Computed values

Ti$_2$NbSe$_4$ (C2/m)
functional: DFT-r2SCAN
D(E$_F$): 0.38 per eV per atom

La$_2$Ir$_3$Ga (R$\bar{3}$m)
functional: DFT-r2SCAN
D(E$_F$): 0.39 per eV per atom

Ti$_8$C$_2$N$_3$ (C2/m)
functional: DFT-r2SCAN
D(E$_F$): 0.51 per eV per atom

Ag2Au4In (I4/mmm)
functional: DFT-r2SCAN
D(E$_F$): 0.29 per eV per atom

HfZrCo$_2$ (P4/mmm)
functional: DFT-r2SCAN
D(E$_F$): 0.45 per eV per atom

HfPSe (P4/nmm)
functional: r²SCAN+rVV10
D(E$_F$): 0.24 per eV per atom

La$_2$NiGe$_3$ (Fmmm)
functional: DFT-r2SCAN
D(E$_F$): 0.52 per eV per atom

Sr$_3$Au$_2$Al$_4$ (C2/m)
functional: DFT-r2SCAN
D(E$_F$): 0.49 per eV per atom

Fe6SiB2 (Immm)
functional: DFT-r2SCAN
D(E$_F$): 0.62 per eV per atom

ScCu$_8$Ga$_3$ (P3m1)
functional: DFT-r2SCAN
D(E$_F$): 0.23 per eV per atom

YPt$_4$Ga$_2$Al (R$\bar{3}$m)
functional: DFT-r2SCAN
D(E$_F$): 0.22 per eV per atom

LaAlGe (P63/mmc)
functional: DFT-r2SCAN
D(E$_F$): 0.28 per eV per atom